Simulation summary

crystal  symmetry  system  theory  result
Co2Ti3Ge4  #12  -  PET-OMat-S (machine-learned potential)  minimum optical phonon frequency ω_min at the Γ point (imaginary modes negative) 94.50 cm⁻¹
full-Heusler ZrCo2Ga  -  ε_biax = +2% in the (001) plane, all other strains zero  r2SCAN meta-GGA  DOS near E_F (about ±0.2 eV) 0.417 states/eV per atom; average electron speed at the Fermi level 3.704 10⁵ m/s; spin polarization near E_F 53.15 %; largest local spin magnetic moment μ_spin 0.867 μ_B; strain energy per atom 11.09 meV/atom; avg. in-plane stress (+ = tension) 6.722 GPa